DFT results

Task: estimate the rev-vdW-DF2 result for the band of the scissor of NH2 bonded to Si (the higher in wavenumber of 2 such; one mode per cell) at the reacting site before the step N-HfCl(NH2)2* + NH3 → N-Hf(NH2)3* + HCl (earlier: HfCl4 binds at N-H and loses Cl as HCl, then NH3 replaces the grafted group's Cl with NH2, releasing HCl (twice)) on β-Si3N4(0001) with 6.0 NH2 and 6.0 NH per nm² (1.5 nm² cell) (remark: such values missed their lab check in r2SCAN+rVV10).
Answer: harmonic wavenumber 1558 cm-1

Q: What does ωB97M-V/C-PCM//B3LYP-D4 give for HO$_2$⁻-induced W–O scission in WO$_2$(OH)-OWO$_2$OH (a cluster mimicking WO$_3$) in aqueous medium via a pathway that preserves the reagent's O–O bond (with 3 extra explicit water molecules and 1 M etchant, route where the new group first attaches to the metal) (remark: this method missed its lab check; includes the metal's uptake of water; the metal may hold too few waters; forms with a further bridge, which can be much lower, were left out)?
A: The Gibbs energy of the reactant complex relative to the separated reactants (25 °C) is -157.3 kJ/mol, the Gibbs energy of the first transition state relative to the separated reactants (W-O forms, 25 °C) is -150.9 kJ/mol, the Gibbs energy of the intermediate relative to the separated reactants (with the bond whole and a new group other than water on the metal, 25 °C) is -142.7 kJ/mol, the Gibbs energy of the second transition state relative to the separated reactants (W-O breaks, 25 °C) is -108.6 kJ/mol and the Gibbs energy of the product complex relative to the separated reactants (25 °C) is -125.9 kJ/mol.

Task: estimate the r²SCAN+rVV10 result for the reaction PH3(g) → PH2* + H* (dissociative adsorption) at two atoms of one trimer (bare As and bare As) on bare (111)B face of InAs reconstructed with 2×2 periodicity (periodic surface cell, 1.92 nm²) (remark: not checked against measurements).
Answer: adsorption energy before reaction (negative if bound) -0.33 eV

Task: estimate the harmonic transition-state theory on rev-vdW-DF2 result for the reaction Hf(HN(CH3)2)(N(CH3)2)2Cp(NH)* → Hf(N(CH3)2)2Cp(NH)* + HN(CH3)2* on Hf/N-terminated HfN(100) (remark: this method missed its lab check on barriers; the barrier may be far too high, as the path may not begin at the reactant's lowest pose; no saddle, as the path falls straight to the products).
Answer: log10 of the forward rate constant in s⁻¹ (200 °C) 3.1, log10 of the forward rate constant in s⁻¹ (300 °C) 4.6, log10 of the forward rate constant in s⁻¹ (400 °C) 5.7 and log10 of the backward rate constant in s⁻¹ (300 °C, per site at unit coverages) -1.4

Task: estimate the HSE06 result for an Al–N defect pair (AlZr–NO) in ordered Hf$_{0.5}$Zr$_{0.5}$O$_2$ (Pc, #7) (polar orthorhombic phase, Hf and Zr in alternate (001) planes, charge +1, spin 1/2, on the O site with 1 Hf and 2 Zr at a mean 2.11 Å, about C1 symmetry, nucleus: O with 2 Hf at 2.03 to 2.13 Å and 1 Zr at 2.11 Å, 2.61 Å from the atom with the most spin).
Answer: principal ¹⁷O hyperfine value (smallest in size) -3.39 MHz, principal ¹⁷O hyperfine value (middle in size) -3.66 MHz, principal ¹⁷O hyperfine value (largest in size) -17.9 MHz and core-polarization part of the isotropic ¹⁷O hyperfine coupling 3.75 MHz

Q: What does HSE06 give for a Se–Sn defect pair (SeSi–SnSi) in silicon (charge +1, spin 1/2, about C3v symmetry, nucleus: Si with 4 Si at 2.35 to 2.36 Å, 5.81 Å from the atom with the most spin, mean of 3 alike) (remark: probably depends on the cell's size; the isotropic part lacks core polarization)?
A: The isotropic ²⁹Si hyperfine coupling a is -14.0 MHz and the axial ²⁹Si hyperfine coupling b (A∥ = a + 2b) is -0.36 MHz.

Q: What does r²SCAN-D4//ωB97X-D3(BJ) give for AlH(CH$_3$O)(CH$_3$) + CH$_3$OH → AlH(CH$_3$O)$_2$ + CH$_4$ (gas-phase protonolysis)?
A: The reaction enthalpy at 298 K is -139.7 kJ/mol.

Task: estimate the HSE06 result for F on O's site next to F on O's site in alpha-Al2O3 (R-3c) (charge +1, spin 1/2, about C2 symmetry) (remark: this charge is never the stable one).
Answer: net spin on all the Al atoms 0.50 electrons, net spin on all the F atoms 0.25 electrons and net spin on all the O atoms 0.25 electrons

Q: What does r²SCAN+rVV10 on rescaled PBEsol geometries give for the close-packed B-type step (triangular microfacet) on the Ti-terminated (111) surface of titanium nitride (Fm-3m, #225) ((331) vicinal, unreconstructed one-layer step, 6.0 Å wide terraces, PBEsol lowest-energy edge termination at midpoint chemical potentials, least-coordinated Ti having 3 neighbours, Δn(N) = +0.67 per period vs. bulk and terraces) (remark: run without spin, though a magnetic state lies lower; such dipoles came out smaller than the few measured ones)?
A: The step dipole moment per period (positive if it lowers the work function) is 0.467 D.

Task: estimate the HSE06 on r²SCAN+rVV10 geometries result for tetragonal (P42/nmc) ZrO2 with Er on 6.25% of the cation sites and compensating vacancies on 1.56% of the O sites (clamped to the polar phase's (111) plane at -2% biaxial strain, in its own lowest orientation, one quasi-random Zr30Er2O63 cell) (remark: the same calculation in r2SCAN+rVV10 missed its lab check).
Answer: energy relative to the polar Pca21 film -12.1 meV per formula unit

Q: What does PBE0-D3(BJ)//ωB97X-D3(BJ) give for the vapor-phase conversion of Al(CH$_3$)$_2$Cl and NH$_2$ into Al(CH$_2$)(CH$_3$)Cl and NH$_3$ by an abstraction mechanism (remark: the same calculation in ωB97M-V missed its lab check on activation energies; the saddle lies below the separated products)?
A: The activation enthalpy at 298 K (from separated reactants, doublet path) is -49.0 kJ/mol.

Task: estimate the r²SCAN ΔSCF on r²SCAN+rVV10 geometries result for a surface Mo atom (bonded to 2 O and 10 Mo, and to F of the adsorbate; 1.1 Å below the adsorbate-free surface's top heavy atom) beside reacted ClF3 (split into Cl (on Mo) and 3 × F (on Mo)) on 0.5 ML O(3-fold hollow)/Mo(110)-(2×1) (adsorbed at an areal density of 0.89/nm²) (remark: its lab check passed, but had no case like this; other products may be lower).
Answer: core-level Mo 3d5/2 binding energy (from the Fermi level, calibrated to one measured line) 228.44 eV, core-level Mo 3d5/2 binding-energy shift (relative to the substrate's own line) 0.54 eV, initial-state part of the Mo 3d5/2 shift (relative to the substrate's own line) 0.66 eV and final-state (screening) part of the Mo 3d5/2 shift (relative to the substrate's own line) -0.12 eV

Q: What does optB88-vdW//rev-vdW-DF2 give for Al(CH$_3$)$_3$* dissociation to Al(CH$_3$)$_2$* and CH$_3$* on the Al-terminated Al$_3$Ti(110) surface at a precoverage of 15.0 F nm⁻² (cell cross-section 1.4 nm^2) (remark: the same calculation in rev-vdW-DF2 missed its lab check on clean surfaces' barriers; the layer has a lower arrangement that the search missed; the saddle has no imaginary mode on a rigid slab; the surface itself rearranges; may include a further rebuilding of the surface; any barrier to entering the layer is left out; the saddle is mainly another motion than the bond's breaking)?
A: The energy of the transition state relative to the gas-phase reactant is -0.30 eV.

Q: What does HSE06 give for Ce on Ba's site in tetragonal BaTiO3 (P4mm) (remark: the perfect host is probably unstable at 0 K; a further charge may be stable; not checked against measurements)?
A: The highest stable charge is 2 e and the lowest stable charge is 0.00 e.

Q: What does r²SCAN+rVV10 give for the reaction Ge-Ge + CH3OH → Ge-OCH3 + H-Ge of one molecule with one Ge-Ge bond in amorphous-phase GeSe (site picked for a low transition state and a low product: 2.52 Å bond, attacked Ge coordinated by 3 Se and 1 Ge, leaving Ge coordinated by 2 Se and 2 Ge at 96°, 102°, 140° to the bond) (remark: a learned potential made the glass)?
A: The zero-point correction to the energy of the molecule beside the bond before it reacts (relative to the free gas and the empty glass) is 0.05 eV and the zero-point correction to the reaction energy (from the free gas and the empty glass) is -0.04 eV.

Task: estimate the HSE06 on r²SCAN+rVV10 geometries result for monoclinic (P21/c) ZrO2 with Al on 6.25% of the cation sites and compensating vacancies on 1.56% of the O sites, with the dopants filling adjacent cation planes in turn, normal to the polar phase's c axis (stress-free, Zr30Al2O63 cell) (remark: not checked against measurements).
Answer: calculated band gap (counting any defect levels) 5.25 eV